Task: estimate the r2SCAN+rVV10 result for YI2Cl (C2/m).
Answer: net moment 0.00 μB/atom

Q: What does DFT (r2SCAN) give for Cs<sub>4</sub>F<sub>12</sub>Hg<sub>3</sub>K (Im-3m)?
A: The net moment is 0.05 μB/atom.

Q: What does hybrid DFT (HSE06) give for Na2CoGaO4 (R-3m)?
A: The net moment is 0.00 μB/atom.

Task: estimate the DFT (r2SCAN) result for Li6O(AsO4)Cl (F-43m).
Answer: net moment 0.00 μB/atom

Task: estimate the DFT (r2SCAN) result for orthorhombic Ni<sub>3</sub>Sb.
Answer: net moment 0.00 μB/atom

Q: What does r2SCAN+rVV10 give for silicon monosulfide (SiS) (Pnma)?
A: The net moment is 0.00 μB/atom.

Q: What does DFT (r2SCAN) give for Mn<sub>2</sub>Na<sub>2</sub>S<sub>3</sub> (C2/c)?
A: The net moment is 0.00 μB/atom.

Q: What does r2SCAN+U give for F<sub>6</sub>K<sub>4</sub>Mn (R-3c) (remark: the magnetic order is undecided)?
A: The net moment is 0.45 μB/atom.